{"formula": "amorphous oxide of Ga and Zn in the atomic ratio 1:1", "case": "O atom (of a hydroxyl; neighbours Ga at 1.86 Å (which has 4 O), Zn at 2.02 Å (4 O); H at 0.986 Å; 0.99 Å from the defect) at interstitial H (charge +1; as a hydroxyl; nearest metals Ga at 2.3 Å, Ga at 2.3 Å, Zn at 2.4 Å, Ga at 2.7 Å and Zn at 3.0 Å)", "xc": "HSE06 on r²SCAN geometries", "remark": "such values missed their lab check; a learned potential made the glass; includes a lasting rearrangement of the glass; the sign means little, as η is near 1", "C_Q(¹⁷O) [MHz]": 6.23, "asymmetry parameter η of the electric field gradient tensor": 0.80}
{"formula": "bixbyite Y₂O₃", "case": "Ge_{Y}–N_{O} center, charge -1, spin 1/2, on the Y site with 6 O at a mean 2.28 Å, about C1 symmetry, nucleus: O with 1 Ge at 1.91 Å and 3 Y at 2.32 to 2.40 Å, 1.91 Å from the atom with the most spin", "xc": "r²SCAN on HSE06 geometries", "remark": "this charge is never the stable one; in a test radical the isotropic part was over 25% off the all-electron value", "isotropic part of the ¹⁷O hyperfine tensor [MHz]": -60.7, "¹⁷O dipolar hyperfine coupling T (A∥ = a_iso + 2T) [MHz]": -12.6}
{"formula": "bare RuAl(110)", "case": "ordered monolayer of the sulfonic acid C8H18O3S (R-SO3H → RSO3* + ½ H2, R = octyl), 3.19 molecules per nm², 2 per cell", "xc": "rev-vdW-DF2", "remark": "this kind of calculation missed its lab check; r2SCAN+rVV10's magnetism here may be an artefact; such changes were mostly too negative", "coating-induced work function change [eV]": -2.15}
{"formula": "C", "sg": "Fd-3m", "case": "Mo on C's site, charge +1, spin 1/2, about C2v symmetry, nucleus: C with 3 C at 1.50 to 1.54 Å and 1 Mo at 1.86 Å, 1.86 Å from the atom with the most spin, mean of 2 alike", "xc": "r²SCAN on HSE06 geometries", "remark": "in a test radical the isotropic part was over 25% off the all-electron value", "¹³C Fermi contact term a [MHz]": -12.1, "¹³C anisotropic hyperfine parameter b (A∥ = a + 2b) [MHz]": -1.13}
{"formula": "transition state 2 of the GeH(SiH₃)F-SiH₃ + OH⁻ reaction in aqueous solution (Ge–Si scission, cluster model of SiGe)", "case": "3 further explicit waters, etchant at 1 mol/L, associative path; at this point: Ge-Si breaks", "xc": "ωB97M-V/SMD//B3LYP-D4", "Wiberg bond index (WBI) for the Ge-Si bond to the departing group": 0.27, "IAO net charge q(Ge) of the central atom [e]": 0.96, "IAO partial charge of the leaving silicon atom [e]": -0.20}
{"formula": "3C-SiC", "sg": "F4̄3m", "case": "Be_{Si}, net spin 1 μB at charge -1 and 0 μB at charge -2", "xc": "HISS + one-dimensional multiphonon theory with HSE06 coupling", "remark": "such values missed their lab check badly, and real capture can be far faster", "electron capture cross section by direct multiphonon emission at room temperature for the defect in charge state -1 [cm²]": 1.5e-18}
{"formula": "V_O–S complex near the Si(001)/Si₄O₅N₂ interface", "case": "0.3 Å into the amorphous Si4O5N2 from interface 1", "xc": "r2SCAN", "remark": "one site in one model; not checked against measurements", "passivation reaction energy (negative if exothermic) exchanging atoms with orthorhombic S8 (Fermi level at mid-gap of Si) [eV]": -0.99, "passivation energy ΔE_pass with H₂S as precursor and H₂ as by-product (negative = exothermic), E_F at midgap of Si [eV]": -0.71}
{"formula": "Ni(CO)₄/SiH₂I₂ thermal ALD of NiSi on Ni/Si-terminated NiSi(010), cell axes ordered b < a < c", "case": "doses: 10 Pa for 2 s then 100 Pa for 10 s, with 5 s purges", "xc": "a mean-field microkinetic model on optB88-vdW//rev-vdW-DF2 (worse than guessing on published processes)", "remark": "this model missed its lab check; growth from the precursor alone may be false; the model has no sink for the precursor's carbon, so any that stays limits growth; saturation is unsure, as dense layers rebuild the surface; unlimited, CVD-like growth from an endless supply of gas, off the film's composition", "net Ni loading per cycle at T = 100 °C [atoms/nm²]": 15, "net Si loading per cycle at T = 100 °C [atoms/nm²]": 0.00}
{"formula": "polar o-ZrO₂ co-doped on the cation sublattice with Al (3.12%) and V (3.12%)", "case": "stress-free, one quasi-random Zr30AlVO64 cell", "xc": "r²SCAN+rVV10", "density ρ [g/cm³]": 5.895, "effective polar phonon wavenumber [1/cm]": 284}
{"formula": "clean InAs(001) with the β2(2×4) reconstruction", "case": "reaction Al(CH3)3(g) → Al(CH3)2* + CH3* (dissociative adsorption; Al(CH3)2 goes to the As atom and CH3 to the In atom) at a threefold atom at the trench's edge and the dimer atom that it bears (bare In and bare As), 2.96 nm² cell", "xc": "r²SCAN+rVV10", "remark": "this method missed its lab check on barriers", "E_a (relative to the adsorbed state) [eV]": 0.12, "E_TS relative to separated reactants [eV]": -0.89, "activation energy of the reverse reaction [eV]": 0.02}
{"formula": "the aqueous cleavage of the Sn-N bond of Sn(OH)3-NHSn(OH)3 (a cluster model of the oxidised surface of a nitride of Sn) by OH⁻", "case": "3 further explicit waters, etchant at 1 mol/L, hydrolysis", "xc": "r²SCAN-D4/SMD//B3LYP-D4", "remark": "this method missed its lab check; the change with temperature is unreliable; the metal has fewer neighbors than in many solids, so may react far more easily than its film; the metal may hold too few waters; ωB97M-V's barriers on metals are below measured ones; forms with a further bridge, which can be much lower, were left out", "log10 of the reaction rate per bond in 1/s from the Eyring equation at 80 °C with 1 M etchant": 3.2}
{"formula": "adsorbed layer of CO on Al-terminated Ni₂Al₃(101̄1)", "case": "1.21 nm² cell", "xc": "rev-vdW-DF2", "remark": "not checked against measurements; a forced packing, past saturation", "E_ads per adsorbate at 13.2 nm⁻² (average, negative = bound) [eV]": -0.66}
{"formula": "GaAs", "sg": "F-43m", "case": "perfect screw dislocation, Burgers vector 1/2⟨110⟩, line along ⟨110⟩, core structure: glide set, reconstructed with a double period, dipole array with cores 20 Å apart", "xc": "r2SCAN", "remark": "this method missed its lab check; the lowest core is split in two, so its energy depends on the cell", "ΔE_core per unit dislocation length, referenced to the core configuration most stable in r2SCAN [eV/Å]": 0.035}
{"formula": "Si-Ge bond-breaking step in wet etching of SiGe (modeled by the SiH₂(GeH₃)-GeH₃ cluster) by liquid water", "case": "no further explicit waters, etchant at 1 mol/L, direct path with no adduct", "xc": "PBE0-D3(BJ)/SMD//B3LYP-D4", "remark": "this method missed its lab check", "ΔG of the reactant complex vs. separated reactants (25 °C) [kJ mol⁻¹]": 9.7, "Gibbs free energy of the transition state (Si–O formation, Si–Ge cleavage and H transfer) relative to the separated reactants at 25 °C [kJ mol⁻¹]": 163.7, "ΔG(separated reactants → product complex) at 25 °C [kJ mol⁻¹]": -20.8}
{"formula": "Ti(NMe2)4 adsorbed on fluorinated anatase TiO2(101), with 5.2 terminal F and 5.2 bridging F per nm²", "case": "coverage 0.86 per nm², intact", "xc": "r²SCAN+rVV10", "remark": "the gap nearly closes, so it's sensitive to the cell and method", "shortest Ti_ads–F_surf bond distance [Å]": 2.11, "largest Ti-N bond length change upon adsorption [Å]": 0.116, "largest C-N bond length change upon adsorption [Å]": -0.010}
{"formula": "the aqueous conversion of [Zr(H3SiO4)2(H2O)6]²⁺ (dodecahedral, singlet, ligand bound by 2 O, protonated at O ×6) to [Zr(H3SiO4)2(H2O)4]²⁺ (octahedral, singlet, ligand bound by 2 O, protonated at O ×6)", "case": "balanced by liquid water; ligand, in any protonation state: silicate", "xc": "r²SCAN-D4/SMD//B3LYP-D4 with no outer waters", "remark": "not checked against measurements", "standard Gibbs free energy change at 25 °C [kJ mol⁻¹]": 1.0}
{"formula": "GaF₂(H₂O)-NHGa(OH)₂(H₂O) (GaN cluster model) + F⁻ at TS1 of aqueous Ga-N bond cleavage", "case": "3 further explicit waters, etchant at 1 mol/L, a path on which the metal first binds the new group; at this point: Ga-F forms", "xc": "ωB97M-V/SMD//B3LYP-D4", "Wiberg bond index (WBI) for the Ga-N bond to the departing group": 0.54, "IAO net charge q(Ga) of the central atom [e]": 1.41, "IAO partial charge of the leaving nitrogen atom [e]": -0.96, "Wiberg bond index of the forming Ga–F bond": 0.09}
{"formula": "Al₄Sb₃As", "sg": "P4̄3m", "case": "Pb_{Al}, an ordered alloy, in the growth that favours it most, with chemical potentials relative to the elements of -0.07 eV for Pb and -0.48 eV for Al", "xc": "r²SCAN+rVV10 with HSE06 band edges", "remark": "not checked against measurements", "E_form at the VBM (q = +1) [eV]": 0.19, "E_form at the VBM (q = 0) [eV]": 1.19, "E_form at the VBM (q = -1) [eV]": 2.52, "defect formation energy with E_F halfway between the VBM and CBM [eV]": 0.90}
{"formula": "a-SnO₂", "case": "reaction Sn-O + H2O → Sn-OH + H-O of one molecule with one Sn-O bond, at one 1.93 Å bond picked for a low transition state, with the attacked Sn bonded to 5 O, and the leaving O to 2 Sn at an angle of 128° to the bond", "xc": "r²SCAN on r²SCAN+rVV10 geometries", "remark": "barely checked against measurements; a learned potential made the glass; probably about 0.2 eV too low, to judge by coupled cluster on molecules; the search is unsure in glasses with a metal; next to no barrier is left with zero-point energy; the attacked bond doesn't fully break", "energy barrier relative to the most stable pre-reaction complex at the bond [eV]": 0.01}
{"formula": "β-Si₃N₄(0001) with 6.0 × 10¹⁴ NH₂/cm² and 6.0 × 10¹⁴ NH/cm²", "case": "etch step (*N)2(*NH)Si(CF3) + HF(g) + H2O(g) → (*N)2SiF(CF3) + *NH2 + H2O(g) (HF breaking the Si-N back bond (to *NH), with H2O as the proton's relay), 1.50 nm² cell", "xc": "r²SCAN+rVV10", "calculated energy gap E_g of the thin slab with its surface states prior to the reaction [eV]": 4.00}
{"formula": "gaseous SiCl3(iPr-amd)⁺", "case": "doublet, cation of: trichloro(N,N'-diisopropylacetamidinato)silane", "xc": "ωB97X-D3(BJ)", "minimum Si–Cl distance between central atom and ligand [Å]": 2.032, "longest center-to-ligand Si–Cl distance [Å]": 2.050, "minimum Si–N distance between central atom and ligand [Å]": 1.900, "longest center-to-ligand Si–N distance [Å]": 2.103, "smallest Cl–Si–Cl bond angle [°]": 100, "maximum Cl–Si–Cl valence angle [°]": 121}
{"formula": "amorphous In-Zn oxide (In:Zn = 1:2)", "case": "Zn atom (bonded to 4 O; 2.65 Å from the defect) at interstitial H (charge -1; as a hydroxyl; nearest metals Zn at 2.5 Å, Zn at 2.6 Å, Zn at 2.7 Å, Zn at 2.8 Å and Zn at 2.9 Å)", "xc": "r2SCAN", "remark": "not checked against measurements; a learned potential made the glass; it may ionize in a larger cell; metals trap two of the electrons, and in HSE06 such forms are almost never as stable as charge +1; includes a lasting rearrangement of the glass; without the cell's charged background, about 0.2 eV higher per unit of positive charge; with the core hole its sign may differ", "initial-state Zn 1s core-level shift (CLS) from the mean Zn binding energy in the defect-free film [eV]": 0.81, "initial-state Zn 1s core-level binding energy shift relative to the same atom in the defect-free structure [eV]": 0.37}
{"formula": "the intermediate in the aqueous cleavage of the Si-O bond of Si(OSiH3)2(CH3)-OSiH3 (a cluster model of a low-k organosilicate) by water (helped by acetic acid)", "case": "3 further explicit waters, etchant at 1 mol/L, associative path; at this point: adduct", "xc": "B3LYP-D4/C-PCM", "Si-O bond distance (bond to the leaving group) [Å]": 1.731}
{"formula": "amorphous oxide of In and Zn in the atomic ratio 5:1", "case": "O atom (bonded to 4 In; 3.35 Å from the defect) (the lower in coupling of 2 such) at an O vacancy with one H 3.7 Å away (charge -1; as H on metal; the missing O was bonded to 3 In; the metals nearest to the vacant site are In at 1.9 Å, In at 2.0 Å, In at 2.4 Å, In at 2.7 Å and Zn at 4.0 Å)", "xc": "LAK on r²SCAN geometries", "remark": "such values missed their lab check; a learned potential made the glass; the structure isn't a minimum in HSE06; it may ionize in a larger cell; metals trap two of the electrons, and in HSE06 such forms are almost never as stable as charge +1", "C_Q(¹⁷O) [MHz]": 1.25}
{"formula": "Mg-V co-doped wurtzite AlN with 25% Mg and 12.5% V on the cation sites", "case": "stress-free, one quasi-random Al30Mg12V6N48 cell, lowest unconstrained path found for polarization reversal in 48 formula units", "xc": "HSE06 on r²SCAN+rVV10 geometries", "remark": "not checked against measurements", "ferroelectric switching energy barrier [meV per formula unit]": 65.2}
{"formula": "substitutional N on the O site plus added H near the a-SiO₂/a-InGaZnO₄ heterointerface (interface model 2)", "case": "1.5 Å into the amorphous InGaZnO4 from interface 1", "xc": "r2SCAN", "remark": "one site in one model; the defect moves or rebonds away from this site; an unsure charge correction; not checked against measurements", "H binding energy with E_F at midgap of a-InGaZnO₄ (free-atom reference, positive = bound) [eV]": 3.78}
{"formula": "rhombohedral BaTiO3", "sg": "R3m", "case": "Ag on Ti's site, with the pure elements as reservoirs", "xc": "HSE06", "remark": "a hybrid suits this metal reservoir poorly; not checked against measurements", "defect formation energy with E_F halfway between the VBM and CBM [eV]": 10.22, "lowest-formation-energy charge state at midgap [e]": -3, "E_form at the VBM (q = +1) [eV]": 11.70, "E_form at the VBM (q = -1) [eV]": 13.24, "E_form at the VBM (q = -2) [eV]": 14.49, "E_form at the VBM (q = -3) [eV]": 16.46}
{"formula": "silanol-terminated SiO₂ (α-cristobalite, (101) face) with 4.9 single ≡Si–OH sites per nm²", "case": "C atom (in C12H21O5Ti; bonded to 3 C and Ti; C-C 1.46 to 1.53 Å, C-Ti 2.18 Å) of the adsorbed product of the step O-Ti(C5Me5)(OMe)2* + O3 → O-Ti(OMe)2(C5Me5O3)* (earlier: Ti(C5Me5)(OMe)3 binds at O-H and loses OMe as MeOH), coverage 0.61 per nm²", "xc": "r²SCAN on r²SCAN+rVV10 geometries", "remark": "the product may have lower forms", "ground-state Bader charge of C [e]": -0.23, "final-state partial charge on C from Bader analysis, including the charge of the core hole [e]": -1.17, "core-hole-induced increase in the adsorbate's Bader electron count (overestimates CT)": 0.12}
{"formula": "the reaction H2* + F* → HF* + H* on Ir(211) precovered with 14.6 F per nm²", "case": "1.09 nm² cell", "xc": "rev-vdW-DF2", "remark": "not checked against measurements; the layer rearranges into a higher form than its reference, and a lower one may exist; an adsorbed state may be short-lived; the layer rearranges into a lower form than its reference; the layer has a lower arrangement that the search missed", "ΔE of reaction with adsorbates at infinite separation [eV]": -1.57}
{"formula": "a-As₂Se₃", "case": "one NH3 molecule, at one cell's bottleneck, centred 2.09 Å from the nearest atom of the undisturbed glass, closest contact N to As 2.48 Å", "xc": "transition-state theory on r²SCAN+rVV10", "remark": "not checked against measurements; a learned potential made the glass; a lower path may be missing; uncertain by an order of magnitude or more; a real film may be far more permeable", "base-10 logarithm of the gas permeability of that cell in mol/(m·s·Pa) at 200 °C in the dilute limit": -17.6, "base-10 logarithm of the gas permeability of that cell in mol/(m·s·Pa) at 400 °C in the dilute limit": -16.9}
{"formula": "Al(CH3)3 adsorbed on Ru(10-15) precovered with 5.9 Al per nm²", "case": "1.35 nm² cell", "xc": "rev-vdW-DF2", "remark": "this method missed its lab check on clean surfaces; an adsorbed state may be short-lived; it may split as it lands", "energy of adsorption (negative = exothermic) [eV]": -1.91}
{"formula": "otherwise H-passivated Ge(110) surface", "case": "reaction Ga(C2H5)3(g) → Ga(C2H5)2* + C2H5* (dissociative adsorption) at two bonded surface atoms (bare Ge and bare Ge), 1.36 nm² cell", "xc": "RPBE//r²SCAN+rVV10", "remark": "not checked against measurements", "adsorption energy of the reactant before it reacts (negative values mean binding) [eV]": 0.29, "E(product) − E(separated reactants) [eV]": -0.66}